trigonal In4Bi in No. 164 was studied in MACE-MPA-0 (machine-learned potential), where its volume equals 29 Å³ per atom. hexagonal GeTe2 in No. 186 was studied in DFT-LDA, where its formation energy equals 0.0 eV per atom.